First-principles data

Within rev-vdW-DF2, the reaction cyclo[C(CH3)CH2CH2CHCH]* → MeCpH* + H* on Rh(111) (MeCpH: 1-methylcyclopentadiene) (remark: the saddle is mainly another motion than the bond's breaking) is found to have a C-H bond length in the transition state (breaking bond) of 1.15 Å, an absolute value of the transition-state imaginary frequency, frozen slab of 157 cm-1, a net QTAIM charge on the adsorbate in the transition state of -0.09 e and a ZPE(TS) − ZPE(reactant state) of -0.04 eV.
the reaction Ru(C2H5)Cp(CO)2* + O* → Ru(cyclo[CCHCHCHCH])(C2H5)(CO)2* + OH* on Ru(10-11) was studied in rev-vdW-DF2, where its C-H bond length in the transition state (breaking bond) equals 1.42 Å, its H–O distance in the transition state, forming bond equals 1.32 Å, its absolute value of the transition-state imaginary frequency, frozen slab equals 1563 cm-1, its net QTAIM charge on the adsorbate in the transition state equals -2.05 e and its ZPE(TS) − ZPE(reactant state) equals -0.22 eV.
Within rev-vdW-DF2, the reaction Ir(cod)* → Ir(cyclo[CCH2CH2CHCHCH2CH2CH])* + H* on Ir(111) (cod: 1,5-cyclooctadiene) is found to have a C-H bond length in the transition state (breaking bond) of 1.44 Å, an absolute value of the transition-state imaginary frequency, frozen slab of 554 cm-1, a net QTAIM charge on the adsorbate in the transition state of 0.11 e and a ZPE(TS) − ZPE(reactant state) of -0.18 eV.
CH3CHC* dissociation to CH2CHC* + H* at the (321) surface of molybdenum was studied in rev-vdW-DF2, where its C-H bond length in the transition state (breaking bond) equals 1.49 Å, its absolute value of the transition-state imaginary frequency, frozen slab equals 950 cm-1, its net QTAIM charge on the adsorbate in the transition state equals -1.37 e and its ZPE(TS) − ZPE(reactant state) equals -0.11 eV.
the elementary step CH3CHNCH3* → CH3CNCH3* + H* at the Al/Sc-terminated (111) surface of Al3Sc was studied in rev-vdW-DF2, where its C-H bond length in the transition state (breaking bond) equals 1.59 Å, its absolute value of the transition-state imaginary frequency, frozen slab equals 831 cm-1, its net QTAIM charge on the adsorbate in the transition state equals -1.70 e and its ZPE(TS) − ZPE(reactant state) equals -0.14 eV.
splitting of chemisorbed CH3CH2C into adsorbed CH3CHC and a hydrogen adatom on Al-terminated RuAl(100) was studied in rev-vdW-DF2, where its C-H bond length in the transition state (breaking bond) equals 1.80 Å, its absolute value of the transition-state imaginary frequency, frozen slab equals 552 cm-1, its net QTAIM charge on the adsorbate in the transition state equals -2.00 e and its ZPE(TS) − ZPE(reactant state) equals -0.14 eV.
the elementary step Ni(CH2CHCH2)2* → Ni(CH2CHCH2)(CH2CHCH)* + H* at the Ni/Si-terminated (111) surface of NiSi was studied in rev-vdW-DF2, where its C-H bond length in the transition state (breaking bond) equals 1.66 Å, its absolute value of the transition-state imaginary frequency, frozen slab equals 795 cm-1, its net QTAIM charge on the adsorbate in the transition state equals -1.56 e and its ZPE(TS) − ZPE(reactant state) equals -0.20 eV.
the reaction CH3CH2C* → CH3CHC* + H* on N/Ti-terminated TiN(100) was studied in rev-vdW-DF2, where its C-H bond length in the transition state (breaking bond) equals 1.88 Å, its absolute value of the transition-state imaginary frequency, frozen slab equals 182 cm-1, its net QTAIM charge on the adsorbate in the transition state equals -0.47 e and its ZPE(TS) − ZPE(reactant state) equals -0.14 eV.
the reaction CH3CH(CH2)CH3* → CH3CH(CH)CH3* + H* on Al/Co-terminated CoAl(110) was studied in rev-vdW-DF2, where its C-H bond length in the transition state (breaking bond) equals 1.65 Å, its absolute value of the transition-state imaginary frequency, frozen slab equals 696 cm-1, its net QTAIM charge on the adsorbate in the transition state equals -0.63 e and its ZPE(TS) − ZPE(reactant state) equals -0.09 eV.
Within rev-vdW-DF2, the elementary step CH3CHC* → CH2CHC* + H* on the Al-terminated (110) surface of γ-TiAl is found to have a C-H bond length in the transition state (breaking bond) of 1.79 Å, an absolute value of the transition-state imaginary frequency, frozen slab of 692 cm-1, a net QTAIM charge on the adsorbate in the transition state of -2.33 e and a ZPE(TS) − ZPE(reactant state) of -0.16 eV.
Within rev-vdW-DF2, the reaction of adsorbed cyclo[CH(O)CHCHCHCH] with adsorbed O to adsorbed cyclo[CCHCH(O)CHCH] and OH on W(110) is found to have a C-H bond length in the transition state (breaking bond) of 1.60 Å, a H–O distance in the transition state, forming bond of 1.20 Å, an absolute value of the transition-state imaginary frequency, frozen slab of 1360 cm-1, a net QTAIM charge on the adsorbate in the transition state of -2.67 e and a ZPE(TS) − ZPE(reactant state) of -0.14 eV.
the elementary step CH2CCH2* → CH2CCH* + H* at the Al/Ir-terminated (110) surface of IrAl was studied in rev-vdW-DF2, where its C-H bond length in the transition state (breaking bond) equals 1.33 Å, its absolute value of the transition-state imaginary frequency, frozen slab equals 376 cm-1, its net QTAIM charge on the adsorbate in the transition state equals -0.70 e and its ZPE(TS) − ZPE(reactant state) equals -0.15 eV.
Within rev-vdW-DF2, the reaction TiCpCl3* → Ti(cyclo[CCHCHCHCH])Cl3* + H* on Si-terminated TiSi(210) (axes b < c < a) (remark: the barrier may be too low, as DFT didn't follow the whole path) is found to have a C-H bond length in the transition state (breaking bond) of 1.63 Å, an absolute value of the transition-state imaginary frequency, frozen slab of 558 cm-1, a net QTAIM charge on the adsorbate in the transition state of -1.23 e and a ZPE(TS) − ZPE(reactant state) of -0.18 eV.
the reaction Mo((CH3)3CN)* → Mo(CH3C(CH2)(CH3)N)* + H* on Si-terminated tetragonal MoSi2(112) was studied in rev-vdW-DF2 (remark: the barrier may be too low, as DFT didn't follow the whole path), where its C-H bond length in the transition state (breaking bond) equals 1.78 Å, its absolute value of the transition-state imaginary frequency, frozen slab equals 641 cm-1, its net QTAIM charge on the adsorbate in the transition state equals -0.78 e and its ZPE(TS) − ZPE(reactant state) equals -0.17 eV.
the surface reaction CH3CHCH2* + O* ⟶ CH2CHCH2* + OH* on the Cu(111) slab was studied in rev-vdW-DF2, where its C-H bond length in the transition state (breaking bond) equals 1.36 Å, its H–O distance in the transition state, forming bond equals 1.23 Å, its absolute value of the transition-state imaginary frequency, frozen slab equals 1200 cm-1, its net QTAIM charge on the adsorbate in the transition state equals -0.83 e and its ZPE(TS) − ZPE(reactant state) equals -0.14 eV.
Within rev-vdW-DF2, the reaction Cu(acac)2* → Cu(CH3C(O)CHC(CH2)O)(acac)* + H* on Al-terminated θ-CuAl2(001) precovered with 1.6 acac per nm² (1.83 nm² cell, acac: acetylacetonate) (remark: the surface itself rearranges; the layer rearranges into a higher form than its reference, and a lower one may exist) is found to have a C-H bond length in the transition state (breaking bond) of 1.67 Å, an absolute value of the transition-state imaginary frequency, frozen slab of 979 cm-1, a net QTAIM charge on the adsorbate in the transition state of -4.24 e and a ZPE(TS) − ZPE(reactant state) of -0.18 eV.
Within rev-vdW-DF2, C2H5(a) → CH3CH(a) + H(a) on the (110) face of CsCl-prototype RuSi terminated by both Ru and Si is found to have a C-H bond length in the transition state (breaking bond) of 1.62 Å, an absolute value of the transition-state imaginary frequency, frozen slab of 763 cm-1, a net QTAIM charge on the adsorbate in the transition state of -0.80 e and a ZPE(TS) − ZPE(reactant state) of -0.16 eV.
Within rev-vdW-DF2, the reaction Ni(iPr-amd)2* → Ni(CH3CH(CH3)NC(CH3)NC(CH3)CH3)(iPr-amd)* + H* on Al/Ni-terminated NiAl(110) precovered with 21.9 Ni per nm² (1.64 nm² cell, iPr-amd: N,N'-diisopropylacetamidinate) (remark: the barrier may be far too high, as the path may not begin at the reactant's lowest pose; the surface itself rearranges) is found to have a C-H bond length in the transition state (breaking bond) of 1.65 Å, an absolute value of the transition-state imaginary frequency, frozen slab of 836 cm-1, a net QTAIM charge on the adsorbate in the transition state of -0.25 e and a ZPE(TS) − ZPE(reactant state) of -0.15 eV.
the elementary step CH3CH2CH2C* → CH3CH2CHC* + H* at the Al/Rh-terminated (110) surface of RhAl was studied in rev-vdW-DF2, where its C-H bond length in the transition state (breaking bond) equals 1.64 Å, its absolute value of the transition-state imaginary frequency, frozen slab equals 689 cm-1, its net QTAIM charge on the adsorbate in the transition state equals -0.87 e and its ZPE(TS) − ZPE(reactant state) equals -0.13 eV.
Within rev-vdW-DF2, the reaction HCHO* → HCO* + H* on Co/Si-terminated CoSi2(110) is found to have a C-H bond length in the transition state (breaking bond) of 1.72 Å, an absolute value of the transition-state imaginary frequency, frozen slab of 644 cm-1, a net QTAIM charge on the adsorbate in the transition state of -1.35 e and a ZPE(TS) − ZPE(reactant state) of -0.18 eV.
the surface reaction CH3N(C)CH2CNCH* + O* ⟶ CH3N(C)CH2CNC* + OH* on the Ni(111) slab was studied in rev-vdW-DF2, where its C-H bond length in the transition state (breaking bond) equals 1.36 Å, its H–O distance in the transition state, forming bond equals 1.27 Å, its absolute value of the transition-state imaginary frequency, frozen slab equals 1541 cm-1, its net QTAIM charge on the adsorbate in the transition state equals -1.53 e and its ZPE(TS) − ZPE(reactant state) equals -0.15 eV.
Within rev-vdW-DF2, the reaction chd* → cyclo[CH2CHCHCHCHCH]* + H* on Si-terminated C49-TiSi2(021) (axes a < c < b) (chd: 1,3-cyclohexadiene) is found to have a C-H bond length in the transition state (breaking bond) of 1.41 Å, an absolute value of the transition-state imaginary frequency, frozen slab of 904 cm-1, a net QTAIM charge on the adsorbate in the transition state of -0.80 e and a ZPE(TS) − ZPE(reactant state) of -0.16 eV.
the elementary step CH2N* → HCN* + H* at the Hf/N-terminated (100) surface of HfN was studied in rev-vdW-DF2, where its C-H bond length in the transition state (breaking bond) equals 1.61 Å, its absolute value of the transition-state imaginary frequency, frozen slab equals 817 cm-1, its net QTAIM charge on the adsorbate in the transition state equals -1.42 e and its ZPE(TS) − ZPE(reactant state) equals -0.13 eV.
CH3OH* dissociation to CH2OH* + H* at the (0001) surface of cobalt was studied in rev-vdW-DF2, where its C-H bond length in the transition state (breaking bond) equals 1.52 Å, its absolute value of the transition-state imaginary frequency, frozen slab equals 937 cm-1, its net QTAIM charge on the adsorbate in the transition state equals -0.19 e and its ZPE(TS) − ZPE(reactant state) equals -0.17 eV.